DFT results

## Ge3Si3N8 (space group Pm), Se substituting for N (site 6 of 8), 1 in 16
RPBE+D3 results
remark: doubtful: it includes the strain energy of another functional's geometry
substitutional energy: 4.31 eV

## WSiGe(010) (space group Cmmm), 15.9 Å film
r2SCAN results
work function: 4.39 eV

## CsRb5O6 (space group Imm2)
PBEsol results
E_f: -1.09 eV/atom

## ordered Sb2Se0.5Te2.5 (space group P-1), neutral Sb monovacancy (next to 2 Se and 4 Te), 30-atom cell
r2SCAN+D3(BJ) results
calculated maximum gap around the Fermi energy: 0.235 eV
calculated energy separation between the highest filled and lowest empty states: 0.000 eV

## wurtzite magnesium telluride (space group P6_3mc), Ga atom occupying a Mg lattice site, 1 in 18
PBE results
lattice constant a: 4.614 Å
lattice parameter c: 7.500 Å
avg. dopant–NN distance (4 neighbors): 2.854 Å
atomic volume change ΔΩ/Ω0: 0.280 %

## LaB5C(110) (space group P4mm), 8.8 Å film
PBE results
surface energy: 1.99 J/m^2

## ordered Cd0.2Mg0.2Zn0.6O (space group Cm)
PBE+D4 results
remark: doubtful: it includes the strain energy of another functional's geometry
formation energy referenced to the Cm phases of CdZn4O5 and CdMg4O5: -14.11 meV/atom

## Al2InN3, thin (11-20)-oriented layer, about 10 Å thick (on the ordered crystal's own axes)
PBE results
E_vac − E_CBM: 4.08 eV

## RuCuAl4 (space group I422)
PBEsol results
lattice constant a: 5.945 Å
lattice parameter c: 5.113 Å
ρ: 5.009 g/cm³
mean nearest-neighbor separation: 2.544 Å
minimum distance between any two atoms: 2.544 Å

## disodium tellurite(100) (space group Pma2), 21.2 Å film
r2SCAN results
surface energy: 0.41 J/m^2

## Sn2Cd2SSe3 (space group Pm)
rev-vdW-DF2 results
lattice constant a: 4.127 Å
b: 4.125 Å
lattice parameter c: 11.56 Å
angle between the a and c axes of the conventional cell: 90.04 degrees

## ordered Ge2.5Si1.5C (space group Cm), Sb atom occupying a Ge lattice site (site 1 of 5), 10% Sb
r2SCAN results
electronic density of states near the Fermi level (within about 0.4 eV): 0.099 states/eV per atom

## TiNiCuZn (space group P4mm)
PBE results
electronic density of states near the Fermi level (within about 0.2 eV): 0.730 states/eV per atom
mean Fermi velocity ⟨vF⟩: 3.066 10⁵ m/s

## Mg3Cd5Zn2S6Se4 (space group P1)
PET-OMat-S (machine-learned potential) results
E_f: -0.86 eV/atom

## ZnHg3Cd2Te6 (space group Cm)
LDA results
compression modulus: 47 GPa

## LiMg2Ag (space group Fm-3m)
r2SCAN+rVV10 results
electronic density of states near the Fermi level (within about 0.2 eV): 0.323 states/eV per atom
mean Fermi velocity ⟨vF⟩: 11.02 10⁵ m/s